DFT results

Q: What does hybrid DFT (HSE06) give for the Se–In complex (Se_Si–In_Si) in Si (N↑ − N↓ equivalent to 0 μB at q = +1 and 1 μB at q = 0)?
A: The trap level E_t − E_v (+1/0) is 0.95 eV and the trap depth E_c − E_t (+1/0) is 0.19 eV.

Q: What does hybrid DFT (HSE06) give for Li on Ga's site next to S on N's site in wurtzite GaN (P63mc) (net spin 2 μB at charge +1 and 1 μB at charge 0) (remark: from an extrapolated curve; such values missed their lab check)?
A: The relaxation energy in charge state +1, from the equilibrium geometry of charge state 0 is 0.56 eV and the mean number of phonons emitted (Huang–Rhys factor) on relaxing in charge state +1 from the charge 0 geometry is 14.

Task: estimate the r²SCAN+rVV10 with HSE06 band edges result for Ir on Zn's site in MgZnSe2 (P-4m2) (an ordered alloy, in the growth that favours it most, with chemical potentials relative to the elements of 0 eV for Ir and -1.04 eV for Zn) (remark: an unsure finite-size correction; not checked against measurements).
Answer: E_f(q = +3, E_F = E_VBM) 1.50 eV and E_f(q = -3, E_F = E_VBM) 11.56 eV

Task: estimate the rev-vdW-DF2 result for H abstraction from N2H4* to give NH2NH* and H* on Ru(10-15) bearing 1.8 PhEt per nm² (1.69 nm² cell, PhEt: ethylbenzene) (remark: this method missed its lab check on clean surfaces' barriers; the clean surface's cell may differ in width).
Answer: difference in gas-referenced transition-state energy between the covered and clean surfaces (covered − clean) 0.56 eV